{"formula": "Au-Ag-Cu compound Au3AgCu2", "sg": "P4/mmm", "xc": "r²SCAN", "electronic density of states near the Fermi level (within about 0.2 eV) [states/eV per atom]": 0.278}
{"formula": "Ca-Zn-Al compound Ca4ZnAl", "sg": "P4/mmm", "xc": "WC", "electronic density of states near the Fermi level (within about 0.2 eV) [states/eV per atom]": 0.773}
{"formula": "Mn-Fe compound Mn3Fe4", "sg": "R3m", "xc": "GGA-PBEsol", "remark": "not the ground state", "electronic density of states near the Fermi level (within about 0.2 eV) [states/eV per atom]": 1.523, "spin polarization near the Fermi level [%]": -2.37}
{"formula": "Sc-Ru-In compound ScRuIn", "sg": "P-62m", "case": "(10-10) surface, film 4.4 angstroms in thickness", "xc": "DFT-LDA", "electronic density of states near the Fermi level (within about 0.2 eV) [states/eV per atom]": 0.639}